First-principles data

Crystal, Symmetry, Case, Theory, Peak power factor with electrons [μW/(cm K²)]
InAl2Sb3, Imm2, carriers: electrons, "a model fitted to full electron-phonon transport (PBEsol, on bands fitted to HSE06's, with spin-orbit coupling)", 66
BeSnP2, I-42d, carriers: electrons, "a model fitted to full electron-phonon transport (PBEsol, on bands fitted to HSE06's, with spin-orbit coupling)", 24